Compound & Symmetry & Theory & Result \\
\hline
ordered Si$_{0.125}$Ge$_{0.875}$ & P$\bar{4}$m2 & PET-MAD-S 1.6 (machine-learned potential) & cell volume per atom 22.5 Å³/atom \\
Ti$_6$CSb$_2$ & P$\bar{6}$2m & GGA-PBEsol & density of states within about 0.2 eV of the Fermi energy 0.942 states/eV per atom; Voigt–Reuss–Hill shear modulus 76.32 GPa; Young's modulus (Voigt–Reuss–Hill average) 194.5 GPa; single-crystal elastic constant C11 240.4 GPa; single-crystal elastic constant C12 92.25 GPa; single-crystal elastic constant C13 106.3 GPa \\